Compound, Space group, Method, Result
Sr3Pt2Ge4, C2/m, r²SCAN, width of hyperbolic range 0.00 eV; mean interband ε2 from 800 to 2500 nm 26
orthorhombic AlBS3, No. 36, r2SCAN+rVV10, hole mass (along a) 0.42 m_e; hole mass (along c) 5.0 m_e; hole mass (along b) 32 m_e
Sr2InGaSe5, Cmc21, r2SCAN+rVV10, distance to the next valence band 0.00 eV
tetragonal GaZn4Au5, No. 123, r²SCAN, interband ε2 (3 eV) 8.5; interband ε2 (5 eV) 3.4
tetragonal U2SrCs2O7, No. 139, r2SCAN+U shifted to the HSE06 gap, onset of direct absorption at 1 per μm 5.15 eV; calculated onset above band gap 1.39 eV; onset of direct absorption at 10 per μm 5.42 eV; direct absorption at 589 nm 0.00 per μm; efficiency of an ideal solar cell 0.5 μm thick by direct absorption 0.1 %
tetragonal Al3Co4Sc, No. 123, r²SCAN, calculated band gap 0.00 eV
orthorhombic PdNiCaO4, No. 74, HSE06, calculated least direct gap 1.79 eV
cubic Be13Ce, No. 226, r²SCAN, unscreened plasma energy of free electrons 3.41 eV; lowest plasmon 16.67 eV; sunlight absorbed by an opaque piece 45 %; daylight through a 10 nm film 28 %; mean interband ε2 from 800 to 2500 nm 26
tetragonal Mg5YCa2, No. 139, r²SCAN, permittivity at 633 nm (ε1) -10; permittivity at 633 nm (ε2) 15
K3ReCl7, Cm, r2SCAN+rVV10, "sizes of spin moments (with spin-orbit coupling, Re) 1.76 μB"
orthorhombic Ga4MnLa, No. 51, r²SCAN, field gradient Vzz (La) 2.00 ×10²¹ V/m²; field gradient's asymmetry (La) 0.80; quadrupole coupling size (La) 9.98 MHz; highest NQR line (La) 1.99 MHz; field gradient Vzz (Mn) 1.79 ×10²¹ V/m²; field gradient's asymmetry (Mn) 0.96
orthorhombic MnNa2Si2O6, No. 58, r2SCAN+U, mean Bader basin volume (Na) 8.0 Å³; mean Bader basin volume (Mn) 10.7 Å³; mean Bader basin volume (Si) 2.8 Å³; mean Bader basin volume (O) 16.3 Å³